Computed values

Within HSE06, LaCo2B2 (space group I4/mmm) (r2SCAN structure) is found to have a vF (Fermi-surface average) of 5.66 ×10⁵ m/s.